DFT results

Q: What does PBEsol+D3(BJ) give for ordered AlSe0.25S0.75 in Cm, monoclinic?
A: The formation energy is -0.82 eV/atom.

Q: What does LDA give for RbBaCO3F in P-6m2, hexagonal?
A: The formation energy is -2.63 eV/atom.